gas-phase reaction Al(CH3CH(CH3)O)(CH3)2 + cyclo[OSiH2OSiH2] → Al(OSiH2OSiH2OCH(CH3)2)(CH3)2, second reactant: a molecular model of a siloxane ring of two Si; surface modeled: silica / PBE0-D3(BJ)//ωB97X-D3(BJ) (remark: not checked against measurements; the new group bends back onto the metal, which a surface may not allow; the bond is only partly broken in the product) / reaction enthalpy at 298 K -217.7 kJ/mol
the gas-phase dissociation MnCl(CO)4 → Mn(CO)4 + Cl / ωB97M-V//ωB97X-D3(BJ) (remark: not checked against measurements; a ground state's spin is unsure) / bond dissociation energy at 0 K 4.04 eV
amorphous InGaZnO4 (a-InGaZnO4), O atom (bonded to 2 In and 2 Zn; 2.98 Å from the defect) at an O vacancy holding one H (charge -1; as H on metal; the missing O was bonded to 1 In, 1 Ga and 1 Zn; nearest metals In at 1.6 Å, Ga at 1.7 Å, Zn at 2.5 Å, Zn at 2.7 Å and Ga at 3.7 Å) / HSE06 on r2SCAN geometries (remark: such values missed their lab check; a learned potential made the glass; metals trap two of the electrons, and in HSE06 such forms are almost never as stable as charge +1; the sign means little, as η is near 1) / quadrupole coupling C_Q of ¹⁷O -1.09 MHz
wurtzite AlN (P63mc), Ta on Al's site, neutral, 2 unpaired electrons / DFT-r2SCAN / displacement of Ta from the lattice site 0.30 Å
bare Si(100), with buckled dimers (p(2×2)), N atom (in C9H24HfN3; bonded to 2 C and Hf, and to Si of the surface) of the adsorbed product of the step Hf(NEtMe)4 → Hf(NEtMe)3* + NEtMe*, coverage 0.85 per nm² / r2SCAN ΔSCF on r2SCAN+rVV10 geometries (remark: not checked against measurements; the product may have lower forms) / core-level N 1s binding-energy shift (relative to N bonded to 2 C and Hf in gaseous Hf(NEtMe)4) 1.64 eV / initial-state part of the N 1s shift (relative to N bonded to 2 C and Hf in gaseous Hf(NEtMe)4) 3.29 eV / final-state (screening) part of the N 1s shift (relative to N bonded to 2 C and Hf in gaseous Hf(NEtMe)4) -1.65 eV
gas-phase reaction AlH3(NMe3) + HF → AlH2F(NMe3) + H2 / transition-state theory on CCSD(T)//PBE0-D3(BJ) (remark: not checked against measurements; the reactants first form a complex; the barrier from the reactants' complex may be much higher) / log10 of the rate per molecule in s⁻¹ under 100 Pa of the co-reactant (200 °C) 2.5 / log10 of the rate per molecule in s⁻¹ under 100 Pa of the co-reactant (300 °C) 2.6 / log10 of the rate per molecule in s⁻¹ under 100 Pa of the co-reactant (400 °C) 2.6
bare α-Al2O3(0001), N atom (bonded to 2 N, and to Al of the surface) of intact adsorbed benzotriazole, coverage 0.73 per nm² / r2SCAN ΔSCF on r2SCAN+rVV10 geometries (remark: not checked against measurements) / core-level N 1s binding-energy shift (relative to N bonded to 2 N in gaseous benzotriazole) 0.16 eV / initial-state part of the N 1s shift (relative to N bonded to 2 N in gaseous benzotriazole) 1.18 eV / final-state (screening) part of the N 1s shift (relative to N bonded to 2 N in gaseous benzotriazole) -1.02 eV
amorphous SiO2 with 4.1 OH per nm², band of the umbrella of CH3 bonded to Si (3 modes per cell) at the reacting site after the step O-H* + SiMe3(OEt) → O-SiMe3* + EtOH, 1.5 nm² cell / rev-vdW-DF2 (remark: not checked against measurements; one small patch, and a learned potential made the glass; the product may have lower forms) / infrared intensity (per cell, field normal to the surface) 23 km/mol
gaseous POF2⁻, singlet, anion of: difluorooxophosphorus / ωB97X-D3(BJ) / P-O distance 1.493 Å / P-F distance (center to ligand) 1.668 Å / F-P-F angle 92 degrees / F-P-O angle 105 degrees
an isolated pair of neutral Y and Rh atoms, lowest electronic state found, spin-unrestricted / scalar-relativistic LDA (remark: unlike r2SCAN's) / net number of unpaired spins (0.5 Å apart) 0.00
C (carbon) (Fd-3m), interstitial H atom next to Si at a substitutional site, charge +1, atom: Si with 4 C at 1.72 to 1.74 Å, part of the defect / PBEsol ΔSCF on r2SCAN geometries (remark: such values missed their lab check; the frozen core may make Si's shifts 10 to 20% too large) / core-level Si 2p binding-energy shift (relative to Si on C's site at charge 0) 0.93 eV
clean Cu2O(111) surface, ordered monolayer of the phosphonic acid C6H7O3P (R-PO(OH)2 → RPO3H* + H*, R = phenyl, H* on a surface anion), 4.84 molecules per square nanometre, with 3 in the computational cell / rev-vdW-DF2 (remark: this kind of calculation missed its lab check; a non-stoichiometric surface may be more stable; not every molecule is bonded to the surface; protons moved, so the layer isn't quite the equation's product; includes a rearrangement of the surface) / monolayer thickness (from the uncoated surface's top atom to the molecules', not counting H) 6.9 Å
free-standing 1T-SnSe2 monolayer with Ga at the Sn site / DFT-HSE06 (remark: a lower bound, as the guest's own compounds aren't counted; not checked against measurements) / formation energy when neutral (Sn-rich, with Ga from solid Ga) 0.85 eV / formation energy when neutral (Se-rich, with Ga from solid Ga) -0.37 eV
CF3* → CF2* + F* on Ru(0001) / r2SCAN+rVV10//rev-vdW-DF2 (remark: not checked against measurements) / reaction energy (each species adsorbed separately) -0.59 eV
gaseous MnO2F, name: fluorodioxomanganese / ωB97M-V//ωB97X-D3(BJ) (remark: a ground state's spin is unsure) / change in the anion's energy on relaxing from the neutral's geometry -0.39 eV
aqueous Ge-Si scission with HF as the etching species (Ge(OH)2F-SiH3 cluster for SiGe), explicit solvation by 3 further H2O, 1 mol dm⁻³ etchant, by an associative mechanism / ωB97M-V/C-PCM//B3LYP-D4 (remark: this method missed its lab check; the change with temperature is unreliable; ωB97M-V's barriers for Ge and SiGe are far above those from measured etch rates) / log10 of the Eyring rate per bond in s⁻¹ (80 °C, 1 mol/L of etchant) -17.2